Simulation summary

Zr4PdSi (P4/mcc); r2SCAN meta-GGA; volume dependence of the magnetic moment, ∂ln m/∂ln V 2.24; bulk modulus 129 GPa
Ni₁₂PtGa₃ (P4/mmm, tetragonal); r2SCAN meta-GGA; volume dependence of the magnetic moment, ∂ln m/∂ln V 1.44; bulk modulus 206 GPa
Mn₂SiB₂ (Cmmm, orthorhombic); r2SCAN meta-GGA; volume dependence of the magnetic moment, ∂ln m/∂ln V 2.13; bulk modulus 161 GPa
Cr₂Pt₉Zn (P4/mmm, tetragonal); r2SCAN meta-GGA; volume dependence of the magnetic moment, ∂ln m/∂ln V 0.75; bulk modulus 236 GPa
Ca₈ZnSn₂ (C2/m, monoclinic); r2SCAN meta-GGA; volume dependence of the magnetic moment, ∂ln m/∂ln V 2.98; bulk modulus 24.3 GPa
Co3FeSe4 (Cm); r2SCAN meta-GGA; volume dependence of the magnetic moment, ∂ln m/∂ln V 0.47; bulk modulus 32.9 GPa
Rb(O2)4 (C2/m); r2SCAN+rVV10; volume dependence of the magnetic moment, ∂ln m/∂ln V 0.28; bulk modulus 14.4 GPa
Co4NiIn5 (P4/mmm); r2SCAN meta-GGA; volume dependence of the magnetic moment, ∂ln m/∂ln V 2.26; bulk modulus 118 GPa
VPdAu (C2/c, monoclinic); r2SCAN meta-GGA; volume dependence of the magnetic moment, ∂ln m/∂ln V 1.81; bulk modulus 153 GPa
Ba₈CaMg₂ (Immm, orthorhombic); r2SCAN meta-GGA; volume dependence of the magnetic moment, ∂ln m/∂ln V 0.22; bulk modulus 10.1 GPa
FeCo5Ge3 (P63/mcm); r2SCAN meta-GGA; volume dependence of the magnetic moment, ∂ln m/∂ln V 1.42; bulk modulus 186 GPa
BaTi₄Te₈ (R3̄m, rhombohedral); r2SCAN+rVV10; volume dependence of the magnetic moment, ∂ln m/∂ln V 0.44; bulk modulus 26.7 GPa
HfMnFe₄ (F4̄3m, cubic); r2SCAN meta-GGA; volume dependence of the magnetic moment, ∂ln m/∂ln V 1.30; bulk modulus 132 GPa
CoNiSn2 (P2/m); r2SCAN meta-GGA; volume dependence of the magnetic moment, ∂ln m/∂ln V 5.24; bulk modulus 115 GPa
CoIr₆Pt (C2/m, monoclinic); r2SCAN meta-GGA; volume dependence of the magnetic moment, ∂ln m/∂ln V 1.25; bulk modulus 335 GPa
Sr4Zn3Al (Pmm2); r2SCAN meta-GGA; volume dependence of the magnetic moment, ∂ln m/∂ln V -1.43; bulk modulus 27.4 GPa
Sc₉Hf₂Zr (P4/mmm, tetragonal); r2SCAN meta-GGA; volume dependence of the magnetic moment, ∂ln m/∂ln V 0.74; bulk modulus 63.6 GPa
Sc₄SnSbN (Cmcm, orthorhombic); r2SCAN meta-GGA; volume dependence of the magnetic moment, ∂ln m/∂ln V 0.84; bulk modulus 91.3 GPa
Hf₃CoN (Cmcm, orthorhombic); r2SCAN meta-GGA; volume dependence of the magnetic moment, ∂ln m/∂ln V 2.83; bulk modulus 179 GPa
Sc₁₀Sn₃Bi₃ (P6̄2m, hexagonal); r2SCAN meta-GGA; volume dependence of the magnetic moment, ∂ln m/∂ln V 3.01; bulk modulus 72.0 GPa
perovskite-type GdRh₃B; r2SCAN meta-GGA; volume dependence of the magnetic moment, ∂ln m/∂ln V 0.49; bulk modulus 191 GPa
Sc₆Sn₂B (Fm3̄m, cubic); r2SCAN meta-GGA; volume dependence of the magnetic moment, ∂ln m/∂ln V 1.02; bulk modulus 74.1 GPa
BiCrO4 (P2/c); r2SCAN+U+rVV10; volume dependence of the magnetic moment, ∂ln m/∂ln V -1.22; bulk modulus 71.2 GPa
SrMn₄O₈ (R3̄m, rhombohedral); r2SCAN+U; volume dependence of the magnetic moment, ∂ln m/∂ln V 0.39; bulk modulus 84.3 GPa
V₃WO₄(PO₄)₄ (P2, monoclinic); r2SCAN+U+rVV10; volume dependence of the magnetic moment, ∂ln m/∂ln V 0.04; bulk modulus 52.1 GPa
V₂Cu₃Sb₄ (P6₃/mmc, hexagonal); r2SCAN meta-GGA; volume dependence of the magnetic moment, ∂ln m/∂ln V 3.51; bulk modulus 96.9 GPa
BiNi₂O₄ (Fd3̄m, cubic); r2SCAN+U; volume dependence of the magnetic moment, ∂ln m/∂ln V 0.23; bulk modulus 159 GPa
SrCaRu₂O₆ (Pmc2₁, orthorhombic); r2SCAN meta-GGA; volume dependence of the magnetic moment, ∂ln m/∂ln V 0.05; bulk modulus 191 GPa
YZrAs (I4/mmm, tetragonal); r2SCAN meta-GGA; volume dependence of the magnetic moment, ∂ln m/∂ln V 5.21; bulk modulus 92.0 GPa
La₆Sn₂C (Fm3̄m, cubic); r2SCAN meta-GGA; volume dependence of the magnetic moment, ∂ln m/∂ln V 4.95; bulk modulus 42.1 GPa
Fe2Ni5Pt4 (C2/m); r2SCAN meta-GGA; volume dependence of the magnetic moment, ∂ln m/∂ln V 0.60; bulk modulus 221 GPa
CrTi2Se6 (C2/m); r2SCAN+rVV10; volume dependence of the magnetic moment, ∂ln m/∂ln V 0.13; bulk modulus 30.7 GPa